First-principles data

Compound & System & Functional & Remark & Transition-state energy relative to the separated reactants [eV] & Surface reaction barrier starting from the adsorbed state [eV] \\
\hline
OH-terminated amorphous HfO$_2$ (6.7 OH nm⁻²) & reaction Hf(NMe2)4 → HfC8H24N4(H)* (in which the surface's O-H bond parts, with what it took from the surface in brackets; Hf(NMe2)4 = tetrakis(dimethylamido)hafnium) at a full inhibitor layer of 1-hexyne (bound by BuCCH + OH* → C6H9* + H2O; 5.0 per nm²), slab cell with a surface area of 1.19 nm² & ωB97M-V//r²SCAN+rVV10 & not checked against measurements; a higher saddle may lie on the way; an unconfirmed saddle; one patch of a glass that a learned potential made; the inhibitors move aside, over an unknown barrier & 1.58 & 2.46 \\